Crystal	Symmetry	Theory	Result
AlLiH$_4$	P2$_1$/c, No. 14	HSE	theoretical energy band gap 4.7 eV
Cu$_2$PdLa	Cmcm, No. 63	r2SCAN+rVV10	net magnetization 0.0 Bohr magnetons per atom
VSI(100) slab	C2/m, No. 12	r2SCAN+rVV10	ionization potential 5.4 eV
CoLiBr$_2$Cl	P$\bar{1}$, No. 2	r2SCAN+U	density ρ 3.93 g cm⁻³
Mn$_3$HTe$_2$Br	P222$_1$, No. 17	HSE06+D3	theoretical energy band gap 1.2 eV
Ni$_4$SeS$_3$	P$\bar{6}$m2, No. 187	r²SCAN	net magnetization 0.0 Bohr magnetons per atom
MnV$_2$LiNa$_4$H$_{12}$	P4/mmm, No. 123	r2SCAN+rVV10	mean atomic volume 10 A^3/atom
NdNaF$_4$	P3, No. 143	r2SCAN0	mean atomic volume 13 A^3/atom